DFT results

According to LDA, Pt3Se4Te2 (C2/m) (under 1 GPa pressure) has a calculated band gap of 0.00 eV.

At the PBE0 level, scandium cadmium indium oxide (ScCd2InO5) (P63/mmc) shows a calculated band gap of 3.04 eV.

At the GLLB-SC level, hafnium zirconium titanium oxide (HfZrTi2O8) (I-4) (in the unit cell of HfZrGe2O8) shows a calculated band gap of 5.60 eV.

According to PBEsol, Mo2SSe2Te (P3m1) has a calculated band gap of 0.43 eV.